Calculated properties

crystal & case & functional & remark & harmonic wavenumber [cm-1] \\
\hline
gallium(III) nitride & $\mathrm{B_{Ga}}$-$\mathrm{As_{N}}$ complex, charge +2, C1 symmetry, local vibrational mode: the 2nd highest of 8 & RPBE at r2SCAN's lattice & - & 894 \\
Mo(110), with half a layer of O in threefold hollows (2×1) & band of the C-H stretch of CH3 bonded to N (the lower in wavenumber of 2 such; one mode per cell) at the reacting site after the step SiMe3(NMe2) → SiMe3* + NMe2*, 1.1 nm² cell & rev-vdW-DF2 & such values missed their lab check in r2SCAN+rVV10; the product may have lower forms & 2736 \\